One impact of a neutral 15 eV Ar atom on reconstructed F-terminated a-Al₂O₃ surface (θ = 0°, impact point 0.1 Å from the topmost atom, F, trajectory 0.07 Å from F sitting 1.3 Å above the top and 0.98 Å from top-level Al, T = 0 K) was studied in r2SCAN (remark: not checked against measurements; one trajectory, not a mean; a learned potential made the glass), where its ΔE from the pre-impact slab and free projectile to the relaxed slab and everything that left it, at rest equals 1.36 eV.
Within RPBE on r2SCAN geometries, one impact of a neutral 25 eV Ar atom on a-SiO₂ with 2.1 OSi(CH3)3 and 2.1 OH per nm² (0° incidence (along the normal), aimed 0.1 Å from the top Si atom, passing an H 1.8 Å above the top at 1.55 Å and another H 1.9 Å above the top at 1.67 Å, slab temperature 0 K) (remark: not checked against measurements; a longer run might end differently; one trajectory, not a mean; a learned potential made the glass) is found to have a ΔE from the pre-impact slab and free projectile to the relaxed slab and everything that left it, at rest of 3.56 eV.